{"compound": "4H-silicon carbide", "space_group": "P6₃mc", "system": "complex formed by a Mg substitutional on Si and a P substitutional on C, 4H polytype, charge +2, spin 3/2, on the quasi-cubic site of C and the quasi-cubic site of Si, about C3v symmetry, nucleus: C with 4 Si at 1.93 to 1.97 Å and 1 Mg at 2.36 Å, 3.15 Å from the atom with the most spin", "method": "DFT-HSE06", "smallest-magnitude principal value of the ¹³C hyperfine tensor [MHz]": 8.38, "middle principal component of the carbon-13 HFC tensor (ordered by magnitude) [MHz]": 10.2, "¹³C hyperfine tensor eigenvalue with the largest absolute value [MHz]": 10.2, "core-polarization contribution to the ¹³C isotropic hyperfine coupling constant [MHz]": -2.19}
{"compound": "diamond (carbon)", "system": "substitutional Mo, charge +1, spin 1/2, about C2v symmetry, nucleus: C with 4 C at 1.50 to 1.56 Å, 2.63 Å from the atom with the most spin, mean of 4 alike", "method": "DFT-HSE06", "smallest-magnitude principal value of the ¹³C hyperfine tensor [MHz]": 23.2, "middle principal component of the carbon-13 HFC tensor (ordered by magnitude) [MHz]": 23.3, "¹³C hyperfine tensor eigenvalue with the largest absolute value [MHz]": 29.9, "core-polarization contribution to the ¹³C isotropic hyperfine coupling constant [MHz]": -1.32}